Computed values

zinc blende SiC, Mo_C, charge +2, Mo relaxed off the site by PBEsol (partly with r²SCAN force constants) + T-matrix (remark: not checked against measurements; the defect's scattering is probably a little low; a weak resonance can come from the cell's size; from a small supercell, whose images affect the defect strongly) -> resonance frequency for phonon scattering 3.5 THz
Hf0.5Zr0.5O2:Ge (Pca2₁, Ge on 6.25% of cation sites), (111) film at -1% biaxial strain, one quasi-random Hf15Zr15Ge2O64 cell, single domain, axis 1 the long one and 3 along the polarization as counted from fluorite by r²SCAN (remark: not checked against measurements) -> piezoelectric coefficient e33 -1.90 C/m², piezoelectric coefficient e31 -2.59 C/m², piezoelectric coefficient e32 -1.95 C/m², piezoelectric coefficient e15 -0.48 C/m², piezoelectric coefficient e24 0.88 C/m²
InGaZnO4 in P2/m, nearest-neighbor W_In–V_In pair, Ga and Zn ordered in rows, charge +1, spin 1/2, on the In site with 6 O at a mean 2.19 Å and the In site with 6 O at a mean 2.19 Å, about C1 symmetry, nucleus: W with 6 O at 1.80 to 2.17 Å, part of the defect, 5.23 Å from the atom with the most spin by DD-PBE0 on HSE06 geometries (remark: transition-metal guests' couplings missed their lab check; the isotropic part lacks core polarization) -> axial hyperfine parameter b for ¹⁸³W (with A∥ = a + 2b) 0.03 MHz
N_O in amorphous In-Ga-Zn-O (In:Ga:Zn = 1:2:1), at an O site originally bonded to Ga at 1.95 Å, Ga at 1.98 Å, Zn at 2.03 Å, In at 2.16 Å by r²SCAN (remark: a learned potential made the glass; not checked against measurements, and a related check on crystals missed; a single hole may be bound too weakly; one site in one model) -> (1+/0) CTL below the CBM 0.46 eV, (0/1-) CTL below the CBM 1.01 eV, (1+/0) CTL above the VBM 1.21 eV, (0/1-) CTL above the VBM 0.67 eV